Simulation summary

| Compound | Symmetry | System | Functional | Result |
|---|---|---|---|---|
| TiCr2NbO8 | C222 | at 6 GPa | GGA-PBEsol | calculated band gap E_g 0.00 eV |
| GeHfRu | Pnma | (100)-plane biaxial strain: +0.5% | optB88-vdW | average DOS within approximately ±0.4 eV of the Fermi level 0.432 states/eV per atom |